DFT results

Crystal & Space group & Theory & Remark & Result & measured \\
\hline
InₓGa₁₋ₓAs (x = 0.5625)/Al₀.₅₆₂₅Ga₀.₄₃₇₅As₀.₄₃₇₅Sb₀.₅₆₂₅ heterojunction on a (001) InP substrate & - & HSE06+SOC & - & CBO (Al₀.₅₆₂₅Ga₀.₄₃₇₅As₀.₄₃₇₅Sb₀.₅₆₂₅ − In₀.₅₆₂₅Ga₀.₄₃₇₅As) 1.06 eV; VBO (In₀.₅₆₂₅Ga₀.₄₃₇₅As − Al₀.₅₆₂₅Ga₀.₄₃₇₅As₀.₄₃₇₅Sb₀.₅₆₂₅) -0.208 eV; calculated bandgap of In₀.₅₆₂₅Ga₀.₄₃₇₅As 0.601 eV; calculated bandgap of Al₀.₅₆₂₅Ga₀.₄₃₇₅As₀.₄₃₇₅Sb₀.₅₆₂₅ 1.45 eV & - \\
Im-3m W(110) on Im-3m Ta(110) & - & r2SCAN+rVV10 & - & work of separation (WoS) 5.73 J m⁻²; minimum distance across the interface d_min 2.60 Å; ΔΦ (W relative to Ta) 0.0749 eV & - \\
Pm-3m Fe4N(110) on R-3c LaAlO3(10-14), fit 2 & - & r2SCAN+rVV10 & this method failed a lab check: work of separation & work of separation (WoS) 2.23 J m⁻² & - \\
P2/c NiWO₄(120) on P-1 HfZrO₄(001) [baddeleyite (001)] & - & r2SCAN+rVV10 & - & work of separation (WoS) 1.34 J m⁻²; minimum distance across the interface d_min 1.96 Å; interface dipole potential step ΔV 0.460 eV & - \\
L12 Cu₃Al & - & DFT-r2SCAN & - & ΔHf -0.19 eV/atom & Cu3Al (phase not stated): formation enthalpy = -16.8 kcal/mol (298 K) \\
Y₂Pa₃C₇ & I4/mmm & DFT-r2SCAN & - & ρ 8.54 g/cm3; E_hull (compound itself excluded from the hull) 38 meV per atom; crystal binding energy relative to isolated atoms 7.18 eV/atom; total DOS at the Fermi energy 0.47 per eV per atom & - \\
ZrGa₃ & I4/mmm & DFT-r2SCAN & - & ρ 7.25 g/cm3; E_hull (compound itself excluded from the hull) 12 meV per atom; crystal binding energy relative to isolated atoms 4.06 eV/atom; total DOS at the Fermi energy 0.26 per eV per atom & - \\
Fm-3m YP(100) on Fm-3m LiI(100) & - & r2SCAN+rVV10 & - & minimum distance across the interface d_min 2.62 Å; interface dipole potential step ΔV 0.0671 eV & - \\
Hf₃Si & P4₂/n & DFT-r2SCAN & - & mean atomic volume 19.8 A^3/atom & - \\
Fm-3m Al(100)/C2/m Ga₂O₃(100) & - & r2SCAN+rVV10 with HSE06 band edges & this method failed a lab check: a barrier's change between two metals on one substrate & Schottky barrier height for electrons -0.0529 eV; Schottky barrier height for holes 4.22 eV & - \\
In₃Zr₄SnTe₄ & Pmmm & DFT-r2SCAN & - & shear modulus G 53 GPa; elastic modulus (E) 132 GPa & - \\
C2/m Al₂O₃(100) on P2₁/c La₂Si₂O₇(001) & - & r2SCAN+rVV10 & - & work of separation (WoS) 1.09 J m⁻²; minimum distance across the interface d_min 1.84 Å; interface dipole potential step ΔV 0.809 eV & - \\
R-3m PdCoO₂(0001) on P6₃mc MoN(11-20) & - & r2SCAN+rVV10 & - & work of separation (WoS) 4.51 J m⁻²; minimum distance across the interface d_min 2.03 Å; ΔΦ (PdCoO₂ relative to MoN) 0.328 eV & - \\
P-3m1 MgI₂(0001) on P-3m1 MgCl₂(0001) & - & r2SCAN+rVV10 & - & work of separation (WoS) 0.157 J m⁻²; minimum distance across the interface d_min 3.77 Å; interface dipole potential step ΔV -0.00388 eV & - \\
Cmcm Sr₃Sn₂O₇(100)/P4mm BaTiO₃(100) interface & - & r2SCAN+rVV10 with HSE06 band edges & - & VBO (Sr₃Sn₂O₇ − BaTiO₃) -0.454 eV; CBO (Sr₃Sn₂O₇ − BaTiO₃) 0.392 eV & - \\
I4/mmm K₂HgO₂(001) on I4/mmm Rb₂HgO₂(101), fit 2 & - & r2SCAN+rVV10 & - & work of separation (WoS) 0.382 J m⁻²; minimum distance across the interface d_min 2.63 Å; interface dipole potential step ΔV 0.126 eV & - \\